Simulation summary

## Al3 Sc1 in Pm$\bar{3}$m, (111) CTB, ε$_{xx}$ = ε$_{yy}$ = −2%, with x and y in the plane
r2SCAN results
remark: rough
expansion normal to the fault plane: -0.04 Å

## dissociative electron attachment to gas-phase YO yielding O⁻ and Y
PBE0-D3(BJ)//ωB97X-D3(BJ) results
remark: not checked against measurements; an atom's spin-orbit lowering may be too small
thermodynamic energy threshold E$_{thr}$ at 0 K: 5.76 eV

## product complex of the vapor-phase ligand redistribution TiBr$_4$ + Al(CH$_3$)$_3$ → Ti(CH$_3$)Br$_3$ + Al(CH$_3$)$_2$Br, total electron spin 0
r²SCAN-D4//ωB97X-D3(BJ) results
remark: not checked against measurements
ΔH(298 K) relative to separated reactants: -54.2 kJ/mol

## initially bare W(110), then modified (added F: 3.5 per nm²), recoil ejection of F from the surface, kick along the outward normal to the F atom, which has 2 F-W bonds to the surface and is outermost, 0.85 nm² cell at 0 K
r2SCAN results
mean length of its F-W bonds to the surface (before the kick): 2.12 Å
Bader partial charge on the recoil fluorine atom before it is kicked: -0.68 e
pre-recoil average Bader net charge of the tungsten atoms bonded to it: 0.23 e

## bare Mo(110), reaction Mo(CO)6 → Mo(CO)5* + CO* at a full inhibitor layer of isopropanol (bound by iPrOH → C3H7O* + ½ H2; 3.9 per nm²), less one molecule per cell,, 1.54 nm² cell
r²SCAN+rVV10 results
remark: not checked against measurements; from a constrained structure, not a true saddle; the inhibitors move aside, over an unknown barrier
apparent barrier (transition state vs. separated reactants): -4.84 eV
transition-state energy difference between the inhibited and uninhibited surfaces (inhibited − uninhibited, each at its best site): 0.47 eV

## Ge, substitutional P dopant, charge state +1, free-carrier scattering neglected, defect concentration 1 × 10²⁰ cm⁻³
PBEsol (partly with r²SCAN force constants) + T-matrix and Boltzmann transport results
remark: the same calculation in r2SCAN missed its lab check on dopants that give free carriers; the host's gap nearly or wholly closes in this functional
κ$_{lat}$ at 300 K with boundary scattering (L = 20 nm): 6.68 W/m-K
κ$_{lat}$ at 300 K with boundary scattering (L = 100 nm): 13.8 W/m-K
κ$_{lat}$ at 300 K with boundary scattering (L = 1000 nm): 25.8 W/m-K

## gas-phase dissociation TaF5(PH3)⁺ (in loosely held pieces) → TaF4(PH3)⁺ + F
ωB97M-V//ωB97X-D3(BJ) results
remark: not checked against measurements
dissociation energy (T = 0 K): 2.96 eV

## a-InGaZnO (In:Ga:Zn = 10:1:1), In atom (bonded to 5 O; 3.31 Å from the defect) at an O vacancy holding one H (charge +1; as H on metal; the missing O was bonded to 3 In and 1 Zn; nearest metals In at 2.1 Å, In at 2.2 Å, Zn at 2.4 Å, In at 2.8 Å and In at 3.4 Å)
r2SCAN results
remark: such values missed their lab check, which had only other elements; a learned potential made the glass
¹¹⁵In NMR quadrupolar coupling parameter C_Q: 304 MHz
η$_Q$: 0.11

## Ga1 In1 O4 Zn1 in P2/m, Cr on the Ga site, Ga and Zn ordered in rows, charge 0, spin 3/2, about Cs symmetry, nucleus: In with 6 O at 2.15 to 2.21 Å, 3.63 Å from the atom with the most spin, mean of 2 alike
HSE06 results
remark: the isotropic part lacks core polarization
¹¹⁵In isotropic hyperfine constant: 14.9 MHz
¹¹⁵In anisotropic HF coupling A$_{aniso}$ (A∥ = A$_{iso}$ + 2A_aniso): 0.83 MHz

## AlMeCl2 adsorbed on bare anatase TiO2(101), non-dissociative adsorption, θ = 0.86 nm⁻²
r²SCAN+rVV10 results
shortest Cl-Ti bond length between adsorbate and surface: 2.65 Å
shortest Al-O bond length between adsorbate and surface: 1.79 Å
largest change in Al-Cl bond length on adsorption: 0.132 Å
largest change in Al-C bond length on adsorption: 0.007 Å
largest change in C-H bond length on adsorption: 0.004 Å

## amorphous Al$_2$O$_3$ with 7.2×10¹⁴ OH/cm², reaction Mo(CO)6 → Mo(CO)5* + CO at a full inhibitor layer of butyltrihydroxysilane (bound by Si(nBu)(OH)3 + OH* → SiC4H11O3* + H2O; 3.6 per nm²), less one molecule per cell,, A = 1.11 nm², P = 10 Pa
transition-state theory on HSE06-D3(BJ)//r²SCAN+rVV10 results
remark: not checked against measurements; one patch of a glass that a learned potential made; the slab has a lower form; with estimated vibrations
base-10 logarithm of the per-site net rate in s⁻¹ at 150 °C, assuming no competing reactions: -22.2
base-10 logarithm of the per-site net rate in s⁻¹ at 250 °C, assuming no competing reactions: -17.9
base-10 logarithm of the per-site net rate in s⁻¹ at 350 °C, assuming no competing reactions: -15.0

## CCHOH adsorbed on Ir(111)
r²SCAN+rVV10//rev-vdW-DF2 results
remark: the same calculation in rev-vdW-DF2 missed its lab check
formation energy E$_f$ with respect to gaseous CH$_4$, H$_2$O and H$_2$: 1.99 eV

## TS1 for Si–N bond cleavage in SiF$_3$–NHSiH$_3$ (silicon nitride cluster model) by HF$_2$⁻ in water, 3 further explicit waters, etchant at 1 mol/L, associative path; at this point: Si-F forms
ωB97M-V/SMD//B3LYP-D4 results
remark: the vibrations don't confirm a saddle
Wiberg bond order between the central Si and the leaving N: 0.86
net atomic charge of the silicon centre from intrinsic atomic orbitals: 2.07 e
IAO atomic charge on the departing N atom: -1.22 e

## interstitial H in amorphous In-Ga-Zn oxide (In:Ga:Zn = 3:1:2)
HSE06 results
remark: a learned potential made the glass; not checked against measurements; the RPA puts such levels lower in energy; some of its traps are shallow in r2SCAN, and may ionise in a larger cell
spread (σ) between samples of the ε(+1/-1) level, each charge at its own most stable site: 0.14 eV

## gaseous MgCl(NHMe), name: chloro(methylamido)magnesium
ωB97M-V//ωB97X-D3(BJ) results
weight of N-centered 2p orbitals in the vertical-ionization hole orbital: 85 %
weight of H-centered 1s orbitals in the vertical-ionization hole orbital: 10 %
root-mean-square radius of the orbital emptied on vertical ionisation: 1.4 Å

## polar orthorhombic (Pca21) HfO2 with Si on 3.12% of the cation sites and uncompensated vacancies on 1.56% of the O sites, stress-free, one quasi-random Hf31SiO63 cell, uniform polarization reversal with oxygen crossing the cation planes, through Pbcm
HSE06 on r²SCAN+rVV10 geometries results
remark: not checked against measurements
activation barrier for ferroelectric switching: 202.0 meV per formula unit

## gas-phase dissociation Nb(NtBu)F → Nb(NtBu) + F
r²SCAN-D4//ωB97X-D3(BJ) results
remark: not checked against measurements
BDE at 0 K: 6.00 eV

## (101) face of alpha-cristobalite SiO$_2$ carrying 4.9 hydroxyls per square nanometre as single silanols, C atom (in C10H18HfNO; bonded to 3 H and N; one of 2 alike) of the adsorbed product of the step O-Hf(C5H5)(NMe2)2* + iPrOH → O-Hf(C5H5)(NMe2)(OiPr)* + HNMe2 (earlier: HfCp(NMe2)3 binds at O-H and loses NMe2 as HNMe2), θ = 0.61 nm⁻²
PBEsol ΔSCF on r²SCAN+rVV10 geometries results
remark: its lab check passed, but had no case like this; the product may have lower forms
C 1s XPS binding energy referred to the vacuum level of the surface before adsorption and calibrated to a single measured peak: 290.81 eV

## gas-phase dissociative ionization e⁻ + TiCl3(OtBu) → TiCl3 + OtBu⁺ (rearranged) + 2 e⁻
B2GP-PLYP-D3(BJ)//ωB97X-D3(BJ) results
remark: not checked against measurements
thermodynamic energy threshold E$_{thr}$ at 0 K: 10.36 eV

## gas-phase reaction BBr3 → BBr2 + Br
a collision-limit estimate on CCSD(T)//PBE0-D3(BJ) results
remark: not checked against measurements
log10 of an upper bound on the high-pressure rate constant in s⁻¹ at 200 °C: -27.9
log10 of an upper bound on the high-pressure rate constant in s⁻¹ at 300 °C: -20.1
log10 of an upper bound on the high-pressure rate constant in s⁻¹ at 400 °C: -14.5

## Hf1 O4 Si1 in I4$_1$/amd, vacant O site adjacent to N on the O site, charge 0, spin 1/2, about Cs symmetry, nucleus: Si with 4 O at 1.63 to 1.65 Å, 5.5 Å from the atom with the most spin
PBEsol on HSE06 geometries results
remark: this charge is never the stable one
net unpaired spin inside the atomic Voronoi polyhedron: 0.003 electrons

## the gas-phase reaction BMe2(OiPr) → BMe2(OH) + propene
PBE0-D3(BJ) results
remark: not checked against measurements
Δ‡H at 298 K (one step): 248.3 kJ/mol
Δ‡S (one step, 298 K, 1 bar): 16 J/(mol K)

## the gas-phase reaction AlMe(OH)2 → Al(OH)2 + Me
ωB97M-V//PBE0-D3(BJ) results
remark: not checked against measurements
bond dissociation enthalpy (BDE) at 298 K: 362.7 kJ/mol
reaction Gibbs energy, Δ$_r$G, at T = 298 K and p = 1 bar: 320 kJ/mol
reaction Gibbs energy, Δ$_r$G, at T = 500 K and p = 1 bar: 290 kJ/mol
reaction Gibbs energy, Δ$_r$G, at T = 700 K and p = 1 bar: 260 kJ/mol

## indium zinc oxide (amorphous, 1 In per 3 Zn), Zn atom (neighbours O at 1.95, 1.97 and 2.03 Å; H at 1.64 Å; nearest metal Zn at 2.82 Å; 1.64 Å from the defect) at an O vacancy holding one H (charge -1; as H on metal; the missing O was bonded to 2 In and 2 Zn; nearest metals Zn at 1.8 Å, In at 2.0 Å, In at 2.3 Å, Zn at 2.4 Å and Zn at 3.3 Å)
r2SCAN results
remark: not checked against measurements; a learned potential made the glass; it may ionize in a larger cell; metals trap two of the electrons, and in HSE06 such forms are almost never as stable as charge +1; without the cell's charged background, about 0.2 eV higher per unit of positive charge; with the core hole its sign may differ
Zn 1s XPS binding energy shift (initial-state approximation) referenced to the mean of all Zn sites in the defect-free film: 0.64 eV
ΔE$_B$(Zn 1s, initial state) with respect to the same site in the defect-free cell: 0.55 eV